Computed values

* Ru3Ge in Pm-3m: HSE06 heat of formation 0.08 eV atom⁻¹
* CrPt5As in P4/mmm: r2SCAN (remark: doubtful: it includes the strain energy of another functional's geometry) heat of formation -0.30 eV atom⁻¹
* SrMg2Hg2 in I4/mmm: PBEsol heat of formation -0.42 eV atom⁻¹
* SrAg2Pd in Cmcm: LDA (remark: doubtful: it includes the strain energy of another functional's geometry) heat of formation -0.28 eV atom⁻¹